Calculated properties

When Mg₃SSe₂ (Immm) is calculated with r2SCAN, the calculated minimum direct band gap is 2.664 eV.

When GaInSe₂Te₂Zn (C2) is calculated with N12, the harmonic average of the effective mass of holes over crystal directions is 0.197 mₑ, the G_VRH is 18.74 GPa, the Young's modulus E in the Hill approximation is 47.12 GPa, the max. Γ phonon freq. (computed cell) is 223.4 cm^-1, the E_mix (ref. ZnIn₂Te₂Se₂ and ZnGa₂Te₂Se₂, both C2) is 7.057 meV atom⁻¹ and the Hill-averaged Poisson ratio is 0.257.